| Crystal | Space group | Functional | Result |
|---|---|---|---|
| Ge1 Pb2 Si9 | P3m1 | OFR2 | electronic density of states near the Fermi level (within about 0.4 eV) 0.186 states/eV per atom |
| Ta1 W4 | I4/m | r²SCAN+SOC | electronic density of states near the Fermi level (within about 0.2 eV) 0.341 states/eV per atom |
| La1 O3 Sb1 | R3m | CHGNet 0.3.0 (machine-learned potential) | average volume per atom 21.5 Å³/atom |
| ScNi4Al | Cmmm | r²SCAN | mass density 6.531 g/cc; average nearest-neighbor distance ⟨d_NN⟩ 2.437 Å; cell length a 4.804 Å; cell parameter along the b axis 8.163 Å; c-axis lattice parameter 3.977 Å; average of the 8 shortest interatomic distances from the Al site 2.397 Å |